Q: What does r2SCAN+D3(BJ) give for the Va(Ga)^{×} defect (site 1 of 4) in ordered GaTe0.25S0.75 in P3m1, No. 156 (32-atom supercell, referenced to the pure elements)?
A: The defect formation energy is 3.1 eV.

Q: What does PET-OMat-S (machine-learned potential) give for Al5Ni2Ti in I4/mmm, No. 139?
A: The energy of formation is -0.5 eV per atom.

Task: estimate the WC result for the (100) surface plane of CaLa4N4 in I4/m, No. 87 (8.2-Å-thick slab).
Answer: surface energy 0.9 J/m²

Task: estimate the DFT (PBEsol) result for the (110) surface of cubic BAs in F-43m (6.8 Å film).
Answer: electron affinity 4.9 eV

Q: What does DFT-LDA give for the Ta(Cu) defect in 2H-AlCuO2 (12.5% Ta-doped) (remark: doubtful: the moment doesn't fit the electron count, so bands are partly filled on this k-mesh)?
A: The theoretical gap between filled and empty levels is 0.000 eV.

Q: What does HISS give for the (110) surface of Zr in Fm-3m (7.9 Å film)?
A: The work function is 3.1 eV.
Experimentally, Zr (P63/mmc) has a work function of 4.13 eV (compact iodide-process wire after prolonged annealing, thermionic emission).

Task: estimate the DFT (PBEsol) result for the K(i)^{×} defect in Br2K2ORb2 in I4/mmm, No. 139 (35 atoms/cell) (remark: doubtful).
Answer: net spin moment of the cell 0.500 μB and largest spin moment on one atom 0.021 μB

Task: estimate the GAM result for a neutral H interstitial in YPd3Se4 in Pm-3n (32-atom cell, from the pure elements).
Answer: defect formation energy 1.9 eV

Task: estimate the PET-MAD-S 1.6 (machine-learned potential) result for ordered CaNbSn0.25Ge0.75 in Amm2, No. 38.
Answer: transverse speed of sound in a polycrystal 2.668 km/s and elastic Debye temperature 311.7 K

Q: What does GW (G₀W₀@r2SCAN) give for the Pd(Si) defect in orthorhombic Se2Si (1 in every 16 substituted) (remark: doubtful)?
A: The theoretical widest gap near the Fermi level is 1.852 eV.
Experimentally, undoped Se2Si (phase not stated) has a band gap of 2.4 eV.

Q: What does r2SCAN meta-GGA give for the (110) surface plane of As4Sc5Se in I4/m, No. 87 (6.0-Å-thick slab)?
A: The work function is 3.8 eV.

Task: estimate the DFT (PBEsol) result for a (001)-cut slab of Rh (~9 Å thick, outermost Rh replaced by Pt).
Answer: density of states within about 0.2 eV of the Fermi level 1.523 states/eV per atom

Task: estimate the HSE06 hybrid DFT result for Ge2HfN8Si3 in C2/m, No. 12.
Answer: theoretical widest gap near the Fermi level 2.533 eV and theoretical gap between filled and empty levels 2.533 eV

Task: estimate the r2SCAN+D3(BJ)+SOC result for a sheet of Zr2TiSe3Te3 in Cm (1 layer) (remark: doubtful: it includes the strain energy of another functional's geometry).
Answer: energy of formation -1.1 eV per atom

Q: What does HSE12s+SOC give for C13Nb7PTa7V7 in R3, No. 146?
A: The density of states within about 0.4 eV of the Fermi level is 0.347 states/eV per atom.

Q: What does r2SCAN meta-GGA give for the Ti(i)^{×} defect in ordered Zr0.5Ti0.5Ge2O6 in C2, No. 5 (36-atom supercell, referenced to the pure elements)?
A: The defect formation energy is -1.8 eV.

Q: What does PBEsol+SOC give for the Zr(Fe) defect (4-fold site) in Fe3O4 in Fd-3m, No. 227 (16.7% Zr-doped)?
A: The largest orbital moment on one atom, in size is 0.047 μB.

Q: What does PET-OMat-S (machine-learned potential) give for the Hg(Ga) defect (next to 2 Al and 3 Ga) in AlGa6La in P4/mmm, No. 123 (1 in every 24 substituted)?
A: The substitution energy is 0.3 eV.

Task: estimate the r2SCAN+SOC result for the (100) surface plane of Pt7Rh3 in C2/m, No. 12 (20.6-Å-thick slab).
Answer: density of states within about 0.2 eV of the Fermi level 1.640 states/eV per atom

Q: What does DFT (PBEsol) give for ordered EuZn2Si1.5Ge0.5 in Amm2, No. 38?
A: The bulk modulus is 78 GPa.

Task: estimate the r2SCAN meta-GGA result for the (10-10) surface of MgRh2 in P63/mmc (4.4 Å film).
Answer: density of states within about 0.2 eV of the Fermi level 0.893 states/eV per atom

Q: What does r2SCAN meta-GGA give for BrO7Pb4 in C2/m, No. 12 (large pair separation) (remark: doubtful)?
A: The interaction energy of the pair (negative for attraction) is -0.642 eV.

Task: estimate the DFT (PBEsol) result for the (100) surface of VZnGa2 in I-4m2 (9.1 Å film).
Answer: mean distance to the nearest neighbour 2.569 Å, distance between the film's outermost nuclei 7.579 Å and shortest distance between two atoms 2.537 Å

Q: What does r2SCAN+rVV10 give for Pb2GeBr6 in P-31m?
A: The lattice constant a is 7.372 Å and the lattice constant c is 6.363 Å.